YMg8Cu4 (space group I4/mmm, no. 139) | r2SCAN | atomic volume: 18.4 Å³/atom
PuP4O12 (space group P-1, no. 2) | r2SCAN | computed band gap: 1.64 eV
spinel ZnSc2S4 | GW (G0W0@r2SCAN) | computed lowest direct bandgap: 2.07 eV | quasiparticle residue at the top of the valence band: 0.77 | quasiparticle residue at the bottom of the conduction band: 0.78 | computed E_gap with SO coupling: 2.04 eV | computed spin-orbit-corrected direct band-gap energy: 2.04 eV [lab value: optical gap = 2.1 eV (spinel, optical absorption), band gap = 2.1 eV (spinel)]
MgRuTaO6 (space group P42nm, no. 102) | r2SCAN | spacing between the uppermost valence band and the next one of like spin: 0.02 eV